Computed values

compound  space group  functional  result  observed
Si2 Ti1 V5  P-4m2  r2SCAN meta-GGA  energy of formation -0.47 eV/atom  -
LuMgHf2N4  Imma  r2SCAN meta-GGA  net moment 0.00 μB/atom  -
Ca1 Nb2 O6  C2/m  r2SCAN meta-GGA  shear modulus 52 GPa; Young's modulus 133 GPa  -
O6 Sc2 W1(211) surface  P42/mnm  r2SCAN meta-GGA  surface energy 1.23 J/m2  -
S2 Sn1  Fd-3m  HSE06 with spin-orbit coupling  theoretical band gap 2.02 eV  S2 Sn1 (CdI2 type, P-3m1): band gap 2.21 eV (indirect, optical absorption)
Ba1 F4 Pd1  I4/mcm  an NMR calculation (GIPAW in r²SCAN-L)  span of ¹⁹F's shielding 549 ppm  -
Sc1 Zr2  P63/mmc  r2SCAN meta-GGA  volume 23.7 Å³/atom  -
Te3 Th2  Pnma  r²SCAN+rVV10  density 8.85 g/cm³; energy above competing phases 7 meV/atom; cohesive energy 5.45 eV/atom; states at Fermi level 0.48 per eV per atom  -
P1 Si2 Ti6  P-62m  r2SCAN meta-GGA  shear modulus 94 GPa; Young's modulus 235 GPa  -
Sc2Au3Sb3  Imm2  HSEsol  theoretical least direct gap 0.84 eV; density 9.05 g/cm³; energy above competing phases -52 meV/atom  -
Ca2 O8 Pd1 V2  P-1  the Bethe-Salpeter equation (on r²SCAN's bands)  binding energy of the lowest singlet exciton by the Bethe-Salpeter equation 1.509 eV; height of the first bright exciton above the lowest singlet 997 meV; separation of the lowest singlet from the first that isn't dark 997 meV; total oscillator strength of the first bright exciton 0.28 per nm³; best-polarised oscillator strength of the first bright exciton 0.8 per nm³; height of the lowest singlet exciton above the lowest triplet 408.1 meV  -
Al1 As3 K1 Li1 Na4  P-1  r2SCAN meta-GGA  bulk modulus 23 GPa  -